Simulation summary

- SrCuSi2 (space group P21/m): r²SCAN field gradient Vzz (Sr) -2.03 ×10²¹ V/m², field gradient's asymmetry (Sr) 0.88, quadrupole coupling size (Sr) 15.0 MHz, highest NQR line (Sr) 2.33 MHz, field gradient Vzz (Cu) -1.97 ×10²¹ V/m², field gradient's asymmetry (Cu) 0.53
- Sr2PdGa3Sn4 (space group P-4m2): r²SCAN quadrupole coupling size (Pd) 50.5 MHz, highest NQR line (Pd) 15.1 MHz